Simulation summary

formula; symmetry; method; L*; a* value; color parameter b*; C* (CIELAB color)
FeRh₄Ir₄; I4/mmm; r²SCAN; 90; 0.00; 2; 2
CaLaAuSn; F4̄3m; r²SCAN; 79; -4; -4; 5
Sr₇Sn₃N₂; Cmmm; r²SCAN; 68; -1; 1; 2
YCu₂AlGe; I4mm; r²SCAN; 74; 2; 3; 4
Ti₄ZnGeC₂; P6̄m2; r²SCAN; 75; 3; 2; 4
Zr₄NbC₅; I4/mmm; r²SCAN; 72; -1; 4; 4
WFe4Zn; F-43m; r²SCAN; 80; -1; -2; 2
Zn₂GaSiAs₄; I4̄2m; r²SCAN; 55; -3; -12; 12
ScAuZn; P6̄m2; r²SCAN; 76; 3; 0.00; 3
LaY₃P₄; Cmmm; r²SCAN; 65; 2; 0.00; 2
Y6SiTe3S2; C2/m; r2SCAN+rVV10; 62; 2; 4; 5
Y2IrZn; Amm2; r²SCAN; 77; -1; 1; 1
Ba₄PdAg₃; Pmm2; r²SCAN; 74; 0.00; 6; 6
Mg₈IrBi₂; C2/m; r²SCAN; 80; 2; 0.00; 2
Y2MgAu4Zn3; P-4m2; r²SCAN; 84; 3; 18; 18
ordered Ti₂Ga₀.₅Al₀.₅; P4/mmm; r²SCAN; 79; 1; 1; 1
CuNbSe₂; P2₁/m; r²SCAN; 66; 0.00; -6; 6
Zr₅SnSb₂; I4/mcm; r²SCAN; 73; 1; 4; 4
CaYPd₂In₄; Amm2; r²SCAN; 78; 1; 0.00; 1
Mn₄Co₃Ni; I4/mmm; r²SCAN; 75; -1; -3; 4
Y₃Ag₂Ga₃; Cmcm; r²SCAN; 75; 1; 10; 10
ScZrGe₄; Amm2; r²SCAN; 79; 2; 2; 3
Sc₃CuN; Imma; r²SCAN; 70; 0.00; 1; 1
MgRh₃Al₂; P4/mmm; r²SCAN; 77; 0.00; 3; 3